According to r2SCAN meta-GGA, WReS3Se in P3m1 has a DOS near EF (about ±0.2 eV) of 0.344 states/eV per atom, a spin polarisation near the Fermi level of 67.91 % and a largest on-site spin moment of 0.759 Bohr magnetons.
At the PBEsol+D3(BJ) level, In₂Ga₂As₃Sb in Pm, no. 6 ((001) biaxial strain, ε = +2%) shows a theoretical E_gap of 0.00 eV.